Computed values

| Compound | Symmetry | System | Theory | Remark | Result |
|---|---|---|---|---|---|
| AuCaGeLa | #216 | neutral germanium self-interstitial, 32-atom cell, chemical potentials of the pure elements | r²SCAN | - | defect formation enthalpy ΔH$_f$ 1.70 eV |
| AsHg$_2$K$_2$Sb | #156 | neutral potassium self-interstitial, supercell of 24 atoms | r²SCAN | - | calculated ε(lowest unoccupied) − ε(highest occupied) 0.000 eV |
| In$_5$MgNi | #123 | substitutional silver impurity at the magnesium site, on 1 of 4 sublattice sites | HSE06 | - | ΔE$_{sub}$ 0.44 eV |
| Ag$_2$S$_3$Si | #36 | - | LDA | doubtful: it includes the strain energy of another functional's geometry | formation energy -0.40 eV per atom |
| Al$_5$Sr$_2$Zn$_3$ | #115 | - | MS1 | doubtful | DOS within ~0.4 eV of E$_F$ 0.335 states/eV per atom |
| Ge$_2$Hf$_2$V | #127 | - | HSE06 | - | calculated E$_g$ 0.00 eV |
| MoTa$_4$ | #166 | - | EAM (force field) | - | frequency of the lowest Γ-point optical mode (negative values denote imaginary frequencies) 112.2 cm⁻¹ |
| Al$_3$LaSc$_2$ | - | (110) film, thickness t ≈ 12 Å (ordered-cell indices), Zn substitution at the outermost Al sites | HSE06 | - | DOS within ~0.2 eV of E$_F$ 0.555 states/eV per atom |